According to LDA (VWN), Ag2Pt3W (space group P4/mmm) has a density of states within about 0.4 eV of the Fermi level of 0.629 states/eV per atom.

According to HSE06 hybrid DFT, a neutral missing Pt atom (v(Pt)) (4-fold site) in Al4PdPt3Sr2 (space group P-4m2) (30-atom cell) has a density of states within about 0.4 eV of the Fermi level of 0.387 states/eV per atom.